amorphous SiO₂ surface with a free OH density of 1.4 nm⁻², one impact of a neutral 25 eV Kr atom, normal impact, in-plane distance from the aim point 0.34 Å for O (depth 0.6 Å) and 1.46 Å for Si (depth 1.2 Å), sample at 0 K, depths referenced to the topmost host atom, negative outward by r²SCAN molecular dynamics (remark: the total energy wasn't well conserved; one trajectory, not a mean; a learned potential made the glass) -> lattice kinetic energy of the slab at time 59.7 fs 7.26 eV, lattice kinetic energy of the slab at time 79.2 fs 6.48 eV, lattice kinetic energy of the slab at time 149.7 fs 8.82 eV, lattice kinetic energy of the slab at time 250.2 fs 8.49 eV, lattice kinetic energy of the slab at time 398.7 fs 6.12 eV, lattice kinetic energy of the slab at time 560.7 fs 4.39 eV